SOGGA predicts that Rb2PdF5 (space group P4/mmm, tetragonal) has a density of states within about 0.2 eV of the Fermi energy of 0.065 states/eV per atom.
PBEsol predicts that ordered MgLaAuSi1.5Ge0.5 (space group C2, monoclinic) has a Debye temperature (elastic) of 304.7 K.
PBEsol gives Ag3AuS2 (space group R32, rhombohedral) a frequency of the lowest Γ-point optical mode (negative values denote imaginary frequencies) of 41.58 cm⁻¹, an average high-frequency dielectric constant of 9.149 and a long-wavelength refractive index n∞ averaged over polarisation directions of 3.025.
evGW@r²SCAN gives Cd4SSe3 (space group R3m) a calculated min. direct gap of 1.695 eV.
r²SCAN+D3(BJ) gives ordered TiS2Br1.5Cl0.5 (space group P1, triclinic) an electron effective mass m* of 2.84 m_e.
MACE-MPA-0 (machine-learned potential) gives RbLiZnO2 (space group C2/m, monoclinic) a mean atomic volume of 14.5 Å3/atom.
r2SCAN gives Ca2HgO3 (space group R-3m, rhombohedral) a directionally averaged hole effective mass (harmonic mean) of 1.144 m_e.
vdW-DF3-opt1 predicts that Ag3Ga (space group Pm-3m, cubic) (+1.6% biaxial strain parallel to (111)) has a density of states within about 0.2 eV of the Fermi energy of 0.322 states/eV per atom, a mean Fermi velocity ⟨vF⟩ of 11.01 10⁵ m/s, a ΔE vs. the undeformed cell of 3.588 meV per atom and a half-trace of the in-plane stress tensor (compression negative) of 1.943 GPa.
PBEsol predicts that RbZnP (space group P63/mmc, hexagonal) (remark: without LO-TO splitting) has an ω_max(Γ) of 319 cm⁻¹.
LDA predicts that Ca4Au (space group Pm-3m, cubic) has a formation energy from the elements of -0.31 eV/atom.
r2SCAN gives CsAg (space group Pm-3m) a ρ_calc of 4.578 g/cm3, a nearest-neighbor distance averaged over all atoms of 3.842 Å, a cell parameter a of 4.437 Å and a mean distance between the silver site and the 8 closest atoms of 3.842 Å.
GFN1-xTB (tight binding) gives ordered Ge0.6Si0.4 (space group R-3m, rhombohedral) (remark: without LO-TO splitting) an ω_max(Γ) of 428 cm⁻¹.